Simulation summary

crystal & system & functional & remark & net growth per cycle (GPC) of Mo at 300 °C [atoms/nm²] & net growth per cycle (GPC) of Mo at 400 °C [atoms/nm²] \\
\hline
thermal ALD of Mo on Mo(110) using Mo(C$_6$H$_6$)(CO)$_3$ and CH$_3$CH(CH$_3$)OH & doses: 10 Pa for 2 s then 100 Pa for 10 s, with 5 s purges & a mean-field microkinetic model on r²SCAN+rVV10//rev-vdW-DF2 (worse than guessing on published processes) & this model missed its lab check; the model has no sink for the precursor's carbon, so any that stays limits growth; no growth of Mo, with solid C favoured; that may be false, as this functional puts deposition too far uphill; the precursor alone deposits more if its residues can form a compound & 0.00 & 0.012 \\